ordered In0.2Ga0.4Al0.4Sb in I-4m2 by r²SCAN => density 5.022 g/cm³, mean distance to the nearest neighbour 2.686 Å, lattice constant a 4.415 Å, lattice constant c 31.11 Å, mean distance from the Sb site to its 4 nearest neighbours 2.701 Å
Ag4SrSb2 in R-3m, on the lattice of Ag4SrAs2 by r²SCAN => density of states within about 0.2 eV of the Fermi level 0.152 states/eV per atom